When a surface Ta atom (bonded to 10 Ta, and to O and C of the adsorbate; 0.1 Å above the adsorbate-free surface's top heavy atom; one of 4 alike) beside intact adsorbed Mo(CO)6 on bare Ta(110) (coverage 0.81 per nm²) is calculated with r2SCAN ΔSCF on r2SCAN+rVV10 geometries (remark: its lab check passed, but had no case like this), the core-level Ta 4f7/2 binding energy (from the Fermi level, calibrated to one measured line) is 22.33 eV, the core-level Ta 4f7/2 binding-energy shift (relative to the substrate's own line) is 0.76 eV, the initial-state part of the Ta 4f7/2 shift (relative to the substrate's own line) is 0.81 eV and the final-state (screening) part of the Ta 4f7/2 shift (relative to the substrate's own line) is -0.05 eV. We ran PBEsol ΔSCF on r2SCAN+rVV10 geometries on a surface Ta atom (bonded to 5 N and H; 0.7 Å below the adsorbate-free surface's top heavy atom) beside intact adsorbed Sn(NMe2)4 on distorted, bare (100) slab of cubic TaN (surface coverage 0.65 nm⁻²) (remark: its lab check passed, but had no case like this; the thin slab distorts; the surface is metastable, as it has a lower form; the slab is probably too thin, so it may be 0.4 eV off; its calibration, in a metal, may not carry over; at best metastable, as a reacted form is lower) and found that its core-level Ta 4f7/2 binding energy (from the Fermi level, calibrated to one measured line) is 23.60 eV.